Computed values

We ran r²SCAN on the (211) surface of Fe3Ir [P4/mmm] and found that its work function is 4.5 eV.